DFT results

## CoC4O4·4H2O (space group C2/c)
r²SCAN+U+rVV10 results
Co 3d orbital occupancy per atom: 7.2
cobalt 3d band centre (filled states only, valence band top at zero): -2.67 eV
H 1s orbital occupancy per atom: 0.4
hydrogen 1s band centre (filled states only, valence band top at zero): -8.22 eV
C 2p orbital occupancy per atom: 2.2
carbon 2p band centre (filled states only, valence band top at zero): -6.36 eV

## Ti3Ni7 (space group C2/m)
DFT (r2SCAN) results
L* value: 83
colour parameter a*: -2
b*: 1
CIELAB chroma C*: 2

## Fe2Ce2O3S2 (space group I4/mmm)
DFT (r2SCAN) results
mean atoms-in-molecules (AIM) basin volume for Ce: 17.7 Å³
mean atoms-in-molecules (AIM) basin volume for Fe: 10.2 Å³
mean atoms-in-molecules (AIM) basin volume for O: 12.0 Å³
mean atoms-in-molecules (AIM) basin volume for S: 23.4 Å³

## KPdH2Cl8 (space group P-1)
r²SCAN+rVV10 results
saturation magnetisation μ_0M_s: 0.042 T

## Ga2Ni4Sc3 (space group C2/m)
DFT (r2SCAN) results
formation energy: -0.6 eV atom⁻¹

## CrLaO4Br (space group C2/m)
DFT (r2SCAN) results
calculated electronic band gap: 1.1 eV

## Al2Rh2Fe2TiHf (space group P-4m2)
DFT (r2SCAN) results
calculated electronic band gap: 0.3 eV

## Sn2Ni4Sm (space group I4/mcm)
DFT (r2SCAN) results
Sm 5d projected DOS at the Fermi level (states/eV per Sm atom): 0.70
Ni 3d projected DOS at the Fermi level (states/eV per Ni atom): 0.57
Sn 5s projected DOS at the Fermi level (states/eV per Sn atom): 0.036
Sn 5p projected DOS at the Fermi level (states/eV per Sn atom): 0.35

## Zn8Ta (space group I4/mmm)
DFT (r2SCAN) results
mean atoms-in-molecules (AIM) basin volume for Ta: 16.8 Å³
mean atoms-in-molecules (AIM) basin volume for Zn: 14.1 Å³

## CaMgSn (space group P21/m)
DFT (r2SCAN) results
single-crystal elastic constant C44: 37.6 GPa
single-crystal elastic constant C55: 35.1 GPa
single-crystal elastic constant C66: 38.2 GPa
single-crystal elastic constant C15: -1.4 GPa
single-crystal elastic constant C25: 0.7 GPa
single-crystal elastic constant C35: 0.2 GPa

## Al3Ni4Mg (space group R-3m)
DFT (r2SCAN) results
dNN(Ni–Al): 2.44 angstrom
dNN(Mg–Ni): 2.53 angstrom

## KZnGaCl4 (space group P21/m)
r²SCAN+rVV10 results
formation energy: -1.5 eV atom⁻¹

## SrTiN2 (space group P4/nmm)
DFT (r2SCAN) results
mean atoms-in-molecules (AIM) basin volume for Sr: 17.5 Å³
mean atoms-in-molecules (AIM) basin volume for Ti: 7.9 Å³
mean atoms-in-molecules (AIM) basin volume for N: 16.3 Å³

## K3PtF7 (space group P4/mbm)
DFT (r2SCAN) results
energy separation between the two highest valence bands: 0.00 eV

## Y2OSeF2 (space group P63/m)
DFT (r2SCAN) results
energy above the convex hull: 0.0 meV/atom
cohesive energy (E_coh): 6.29 eV atom⁻¹
ρ: 5.39 g/cm^3

## Mn2Ti3WP6O24 (space group R3)
r²SCAN+U results
valence-band separation Ev1 − Ev2 within the VBM spin channel: 0.23 eV
energy separation between the spin-up and spin-down valence-band maxima: 1.99 eV